TiMo4N3 [Cmcm] by DFT-r2SCAN => net spin moment 0.00 Bohr magnetons per atom
UNa2F6 [No. 147] by r2SCAN+U (remark: the magnetic order is undecided) => net spin moment 0.00 Bohr magnetons per atom
Ag2BiNi2V2O8(AsO4) [Cc] by r2SCAN+U => net spin moment 0.00 Bohr magnetons per atom
AlTi3B8 [No. 191] by DFT-r2SCAN => net spin moment 0.00 Bohr magnetons per atom
RhAuPtCaO6 [No. 10] by DFT-r2SCAN => net spin moment 0.00 Bohr magnetons per atom
GaZn4LiN4 [No. 5] by DFT-HSE06 => net spin moment 0.00 Bohr magnetons per atom
CrTaO4 (chromium(III) tantalate) [No. 10] by r2SCAN+U => net spin moment 0.00 Bohr magnetons per atom
monoclinic aluminum orthoniobate by DFT-r2SCAN => net spin moment 0.00 Bohr magnetons per atom
SbS2 [No. 164] by r2SCAN+rVV10 => net spin moment 0.00 Bohr magnetons per atom
Li2WN2 [R3m] by DFT-r2SCAN => net spin moment 0.00 Bohr magnetons per atom
rocksalt calcium polonide by DFT-HSE06 => net spin moment 0.00 Bohr magnetons per atom
SiTeS [No. 14] by DFT-r2SCAN => net spin moment 0.00 Bohr magnetons per atom